First-principles data

DFT-PBE predicts that ordered BaTe0.25Se0.75 (#221) (remark: doubtful: it includes the strain energy of another functional's geometry) has a BaSe–BaTe mixing energy (Fm-3m endmembers as reference) of 18.41 meV/atom. EAM (force field) gives AlAg (#166) (remark: doubtful: it relaxed to a cell whose proportions differ from the given one's by over 8%) an atomic volume of 16.6 Å3/atom.